DFT results

Q: What does r²SCAN+SOC give for the (110) surface of Ta5RhPt4 in P4/mmm (7.9 Å film)?
A: The electron work function is 4.61 eV.

Task: estimate the BEEF-vdW result for triclinic Cd15Mg6Sb2Te19 in P1, No. 1 (far pair) (remark: doubtful: it includes the strain energy of another functional's geometry).
Answer: pair association energy (negative favors association) 0.479 eV